| crystal | case | method | remark | result |
|---|---|---|---|---|
| bare non-crystalline Al2O3 | intact adsorbed acetylacetone (enol), θ = 0.90 nm⁻² | r2SCAN on r2SCAN+rVV10 geometries | one small patch, and a learned potential made the glass; at best metastable, as a reacted form is lower | adsorbate-induced vacuum level shift relative to the adsorbate-free surface -0.88 eV |
| bare AlN(10-10) surface | surface Al atom (bonded to 3 N, and to F of the adsorbate; 0.2 Å above the adsorbate-free surface's top heavy atom) beside reacted MoF6 (split into F4Mo (on Al and N) and 2 × F (on Al)), θ = 1.08 nm⁻² | PBEsol ΔSCF on r2SCAN+rVV10 geometries | its lab check passed, but had no case like this; its calibration, in a metal, may not carry over; other products may be lower | Al 2p3/2 binding energy (referenced to the vacuum level of the adsorbate-free surface, calibrated to one measured line) 77.29 eV |
| amorphous indium zinc oxide with an atomic In:Zn ratio of 1:2 | O atom (bonded to 1 In and 3 Zn at 1.96 to 2.11 Å), sample 4, generated by quenching, no defect introduced | LAK on r2SCAN geometries | such values missed their lab check; a learned potential made the glass | ¹⁷O C_Q 1.95 MHz |
| amorphous Ga-Zn oxide (Ga:Zn = 1:1) | Ga atom (bonded to 5 O; to 4 O without the defect; 3.22 Å from the defect) at interstitial H (charge -1; as a hydroxyl; nearest metals Ga at 2.4 Å, Ga at 2.6 Å, Zn at 2.7 Å, Ga at 2.8 Å and Ga at 2.8 Å) | LAK on r2SCAN geometries | such values missed their lab check; a learned potential made the glass; metals trap two of the electrons; the sign means little, as η is near 1 | ⁷¹Ga NMR quadrupolar coupling parameter C_Q 17.4 MHz |